Calculated properties

- LiCe2CuO2Te2 (P-4m2, #115): r²SCAN minimum Ce–O interatomic distance 2.38 Å, minimum Cu–Te interatomic distance 2.67 Å, minimum Li–Te interatomic distance 2.67 Å
- CaAg2SnSe4 (Imma, #74): r²SCAN L* 64, a* -3, CIE b* 4, chroma C* 5
- ordered Hf0.5Zr0.5GeSb (P4mm, #99): r²SCAN (remark: metallic, and in good metals electrons carry most of the heat) Wiedemann–Franz estimate of κe at room temperature 33 W m-1 K-1, Pugh's ratio B/G 1.34, longitudinal speed of sound 4.95 km s⁻¹, sound velocity vT (shear mode) 3.03 km s⁻¹, mean sound velocity vm 3.34 km s⁻¹, Debye temperature 361 K, minimum lattice thermal conductivity 0.81 W m-1 K-1
- Ba2OIF (Cmme, #67): r²SCAN+rVV10 heat of formation -3.13 eV per atom
- ScCuSn2 (Cmcm, #63): r²SCAN Bader volume averaged over Sc sites 14.1 Å³, Bader volume averaged over Cu sites 17.4 Å³, Bader volume averaged over Sn sites 27.2 Å³
- Ti3NiO (Cmcm, #63): r²SCAN σ_abs/V for a small spherical nanoparticle in water at λ = 400–700 nm 14 μm²/μm³, σ_abs/V for a small spherical nanoparticle in water at λ = 700–1350 nm 4.3 μm²/μm³
- Y4C2Sb (Cmcm): r²SCAN Vzz at the C nucleus -0.50 ×10²¹ V/m², C quadrupolar asymmetry parameter ηQ 0.66, Vzz at the Sb nucleus -11.0 ×10²¹ V/m², Sb quadrupolar asymmetry parameter ηQ 0.12, magnitude of the Sb quadrupole coupling constant 144 MHz, maximum antimony nuclear quadrupole resonance (NQR) frequency 43.1 MHz
- CaZn2Ga2 (I4/mmm, #139): r²SCAN Bader partial charge averaged over Ca sites 1.39 e, Bader partial charge averaged over Zn sites -0.44 e, Bader partial charge averaged over Ga sites -0.26 e